First-principles data

Mn3FeCo4 in P4/mmm / DFT-r2SCAN / lowest plasma frequency ω_p along any direction: 4.01 eV / maximum plasma frequency over all directions: 4.05 eV / a-axis plasma frequency: 4.01 eV / b-axis plasma energy ħω_p: 4.01 eV / plasma frequency along the c axis: 4.05 eV / square root of the Fermi-surface average of v_F²: 3.40 10⁵ m/s
β-oxovanadium(IV) sulfate / r²SCAN+rVV10 with the gap of HSE06, with independent particles / film extinction coefficient at 365 nm: 0.00 / film n at 365 nm: 1.94
GaAl2N3 in Cmc21 / G0W0@r²SCAN / G0W0 Fermi surface complexity factor for holes: 1.9 / minimum directional hole effective mass (G₀W₀): 0.47 mₑ / one-shot GW effective mass of holes in the heaviest direction: 2.98 mₑ / assured hole Fermi-surface complexity factor N_v*K* at the G₀W₀ level: 1.9 / assured hole density-of-states effective mass (G0W0): 1.64 mₑ
Mg4Te3Se in P-4m2 / r²SCAN+rVV10 / κ_ph,a (300 K, r2SCAN BTE): 10.79 W/mK / lattice thermal conductivity along the b axis at 300 K (BTE, r2SCAN): 10.79 W/mK / lattice thermal conductivity κ_L in the c direction at 300 K from the phonon BTE with the r2SCAN functional: 8.70 W/mK / phonon MFP at 50% of cumulative κ_L at 300 K from the Boltzmann transport equation with r2SCAN: 94.7 nm / directionally averaged lattice thermal conductivity κ_l at 300 K for a monoisotopic composition (Peierls–Boltzmann equation, r2SCAN): 10.57 W/mK / four-phonon contribution to the total scattering rate of heat-carrying phonons at 300 K (BTE, r2SCAN): 16.0 %